DFT results

PBEsol on HSE06 geometries run on α-Al2O3 (R-3c), Zn on Al's site, charge 0, spin 1/2, about C1 symmetry, nucleus: O with 3 Al at 1.83 to 1.92 Å and 1 Zn at 1.94 Å, 2.71 Å from the atom with the most spin (remark: not a gapped ground state in this method) finished: isotropic ¹⁷O hyperfine coupling a = -6.16 MHz, axial ¹⁷O hyperfine coupling b (A∥ = a + 2b) = -10.9 MHz, quadrupole coupling eQVzz/h of ¹⁷O = 2.47 MHz, net spin on the atom (in its Voronoi cell) = 0.066 electrons
r2SCAN on HSE06 geometries run on m-HfO2, interstitial nickel, charge +1, spin 1/2, about Ci symmetry, nucleus: O with 1 Ni at 1.99 Å and 3 Hf at 2.11 to 2.16 Å, 1.99 Å from the atom with the most spin, mean of 2 alike (remark: in a test radical the isotropic part was over 25% off the all-electron value) finished: isotropic ¹⁷O hyperfine coupling a = -36.3 MHz, axial ¹⁷O hyperfine coupling b (A∥ = a + 2b) = -8.53 MHz
r2SCAN on HSE06 geometries run on InGaZnO4 (indium gallium zinc oxide) (P2/m), defect pair of a tin dopant on a gallium site and a gallium monovacancy, Ga and Zn ordered in rows, charge -1, spin 1/2, about C1 symmetry, nucleus: O with 3 In at 2.09 to 2.11 Å, 3.17 Å from the atom with the most spin (remark: this charge is never the stable one; in a test radical the isotropic part was over 25% off the all-electron value) finished: isotropic ¹⁷O hyperfine coupling a = -9.88 MHz, axial ¹⁷O hyperfine coupling b (A∥ = a + 2b) = -9.10 MHz
HSE run on HfSiO4 (I41/amd), defect pair of a nitrogen dopant on an oxygen site and interstitial hydrogen, charge -1, spin 1/2, about C1 symmetry, nucleus: O with 1 Si at 1.61 Å and 2 Hf at 2.21 Å, 2.21 Å from the atom with the most spin (remark: this charge is never the stable one) finished: isotropic ¹⁷O hyperfine coupling a = 6.48 MHz, axial ¹⁷O hyperfine coupling b (A∥ = a + 2b) = -1.61 MHz, quadrupole coupling eQVzz/h of ¹⁷O = -2.58 MHz, field-gradient asymmetry η = 0.83, net spin on the atom (in its Voronoi cell) = 0.043 electrons, net s spin on the atom (in its PAW sphere) = -0.001 electrons